Calculated properties

r2SCAN+rVV10 predicts that Ni(111) on Nb2O5(111) (B-type pentoxide structure) (remark: this method failed a lab check: a work of adhesion's change between two substrates) has an interfacial work of separation of 1.29 J/m2, an effective work of adhesion min(W<sub>sep</sub>, 2γ_metal) of 1.29 J/m2 and a θ<sub>c</sub> of 119 deg.
r2SCAN+rVV10 predicts that orthorhombic FeSe<sub>2</sub>(101) covered by tetragonal Ba<sub>2</sub>ZrO<sub>4</sub>(001) has an interfacial work of separation of 0.50 J/m2, a minimum interfacial distance of 3.31 Å and an interfacial dipole of -1.26 eV.
r2SCAN+rVV10 gives tetragonal MgAs<sub>4</sub>(100) covered by perovskite YScO<sub>3</sub>(100) an interfacial work of separation of 0.81 J/m2, a minimum interfacial distance of 2.06 Å and an interfacial dipole of -0.38 eV.
r2SCAN+rVV10 predicts that Au(111) on YVO4(100) (zircon structure) (remark: this method failed a lab check: a work of adhesion's change between two substrates) has an interfacial work of separation of 0.57 J/m2, an effective work of adhesion min(W<sub>sep</sub>, 2γ_metal) of 0.57 J/m2 and a θ<sub>c</sub> of 122 deg.
r2SCAN+rVV10 predicts that R-3m PdCoO2(01-15) on Pnma ThS2(001) (remark: this method failed a lab check: work of separation) has an interfacial work of separation of 2.02 J/m2.
r2SCAN+rVV10 gives hexagonal InN(0001)A covered by rhombohedral Bi<sub>2</sub>Se<sub>3</sub>(0001) an interfacial work of separation of 0.95 J/m2, a minimum interfacial distance of 1.86 Å and an interfacial dipole of 0.87 eV.
r2SCAN+rVV10 predicts that rhombohedral RbDyO<sub>2</sub>(10-14) covered by orthorhombic VB(111) (remark: this method failed a lab check: work of separation) has an interfacial work of separation of 1.37 J/m2.
r2SCAN+rVV10 predicts that rhombohedral Bi<sub>2</sub>Te<sub>3</sub>(0001) covered by hexagonal C(0001) (remark: this method failed a lab check: work of separation) has an interfacial work of separation of 0.28 J/m2.
r2SCAN+rVV10 predicts that tetragonal InGaP<sub>2</sub>(112) [zincblende (110)] covered by cubic InP(110), coincidence cell 2 has an interfacial work of separation of 1.78 J/m2, a minimum distance across the interface of 2.37 Å and an interfacial dipole of -0.04 eV.
r2SCAN+rVV10 gives cubic ScPt(111) covered by cubic CoSi(111) an interfacial work of separation of 3.35 J/m2, a minimum interfacial distance of 2.39 Å and a contact potential difference of 0.78 eV.
r2SCAN+rVV10 predicts that tetragonal Rb<sub>2</sub>HgO<sub>2</sub>(001) covered by monoclinic Al<sub>2</sub>O<sub>3</sub>(100) has an interfacial work of separation of 0.28 J/m2, a minimum interfacial distance of 3.21 Å and an interfacial dipole of 1.04 eV.
r2SCAN+rVV10 gives TiN(001) on KBr(110) (rock salt structure) (remark: this method failed a lab check: a work of adhesion's change between two substrates) an interfacial work of separation of 0.36 J/m2, an effective work of adhesion min(W<sub>sep</sub>, 2γ_metal) of 0.36 J/m2 and a θ<sub>c</sub> of 143 deg.
r2SCAN+rVV10 predicts that sillenite Bi<sub>12</sub>SiO<sub>20</sub>(100) covered by cubic MgPd(100) (remark: this method failed a lab check: work of separation) has an interfacial work of separation of 1.63 J/m2.
r2SCAN+rVV10 predicts that rhombohedral ScBO<sub>3</sub>(10-11) covered by B2 TbMg(111) (remark: this method failed a lab check: work of separation) has an interfacial work of separation of 1.45 J/m2.
r2SCAN+rVV10 gives rhombohedral RbHoSe<sub>2</sub>(10-14) covered by orthorhombic Ag<sub>3</sub>Sn(001) (remark: this method failed a lab check: work of separation) an interfacial work of separation of 0.65 J/m2.
r2SCAN+rVV10 predicts that monoclinic InGa<sub>3</sub>N<sub>4</sub>(010) [wurtzite (11-20)] covered by tetragonal BaSrTi<sub>2</sub>O<sub>6</sub>(110) [perovskite (100)] has an interfacial work of separation of 2.21 J/m2 and a minimum interfacial distance of 2.01 Å.
r2SCAN+rVV10 predicts that R-3m Ti8C5(01-15) on I41md NbAs(101) has an interfacial work of separation of 2.67 J/m2, a minimum interfacial distance of 2.17 Å and a contact potential difference of -0.65 eV.
r2SCAN+rVV10 predicts that layered antiperovskite Na<sub>4</sub>OI<sub>2</sub>(001) covered by rhombohedral BaGeF<sub>6</sub>(10-10) has an interfacial work of separation of 0.19 J/m2, a minimum interfacial distance of 2.37 Å and an interfacial dipole of -0.01 eV.
r2SCAN+rVV10 gives cubic NiAl(110) covered by rutile RuO<sub>2</sub>(110) an interfacial work of separation of 2.62 J/m2, a minimum interfacial distance of 1.72 Å and a contact potential difference of 0.60 eV.
r2SCAN+rVV10 gives hexagonal Co(10-11) covered by orthorhombic Nb<sub>2</sub>C(100) an interfacial work of separation of 3.94 J/m2, a minimum interfacial distance of 2.00 Å and a contact potential difference of -1.34 eV.
r2SCAN+rVV10 gives X<sub>1</sub>-La<sub>2</sub>SiO<sub>5</sub>(010) covered by monoclinic HfO<sub>2</sub>(11-1) an interfacial work of separation of 1.11 J/m2, a minimum interfacial distance of 2.09 Å and an interfacial dipole of 1.42 eV.
r2SCAN+rVV10 gives hexagonal YB<sub>2</sub>(10-11) covered by hexagonal C(0001) an interfacial work of separation of 0.63 J/m2, a minimum interfacial distance of 1.78 Å and a contact potential difference of 0.73 eV.
r2SCAN+rVV10 predicts that a Ni(111) coating on BaSO<sub>4</sub>(100) (remark: this method failed a lab check: a work of adhesion's change between two substrates) has an interfacial work of separation of 0.62 J/m2, an effective work of adhesion min(W<sub>sep</sub>, 2γ_metal) of 0.62 J/m2 and a θ<sub>c</sub> of 139 deg.
r2SCAN+rVV10 predicts that cuprite Cu<sub>2</sub>O(111) covered by hexagonal MoTe<sub>2</sub>(0001) has an interfacial work of separation of 0.66 J/m2, a minimum interfacial distance of 2.62 Å and an interfacial dipole of -0.66 eV.
r2SCAN+rVV10 predicts that orthorhombic BaTiO<sub>3</sub>(010) covered by cubic FeCo(110) (remark: this method failed a lab check: work of separation) has an interfacial work of separation of 1.56 J/m2.
r2SCAN+rVV10 gives cubic V<sub>3</sub>Si(100) covered by C49 ZrSi<sub>2</sub>(010) an interfacial work of separation of 4.68 J/m2, a minimum interfacial distance of 2.31 Å and a contact potential difference of 1.68 eV.
r2SCAN+rVV10 predicts that tetragonal AgGaS<sub>2</sub>(110) covered by orthorhombic CuTe(001) (remark: this method failed a lab check: work of separation) has an interfacial work of separation of 0.24 J/m2.
r2SCAN+rVV10 gives rhombohedral InSe(0001) covered by hexagonal CaIn<sub>2</sub>P<sub>2</sub>(0001) an interfacial work of separation of 0.80 J/m2, a minimum interfacial distance of 3.23 Å and an interfacial dipole of -0.21 eV.
r2SCAN+rVV10 gives Fm-3m TaN(100) on P4/nmm ZrS(001) an interfacial work of separation of 1.30 J/m2, a minimum interfacial distance of 2.14 Å and a contact potential difference of -0.57 eV.
r2SCAN+rVV10 predicts that tetragonal BaZrN<sub>2</sub>(001) covered by cubic InP(100) has an interfacial work of separation of 1.60 J/m2, a minimum interfacial distance of 1.72 Å and an interfacial dipole of 4.15 eV.
r2SCAN+rVV10 gives C2/m Ta2Te3(20-1) on I41/amd TiO2(112) (remark: this method failed a lab check: work of separation) an interfacial work of separation of 0.26 J/m2.
r2SCAN+rVV10 predicts that orthorhombic Rb<sub>2</sub>P<sub>3</sub>(111) covered by WC-type MoP(10-10) (remark: this method failed a lab check: work of separation) has an interfacial work of separation of 0.58 J/m2.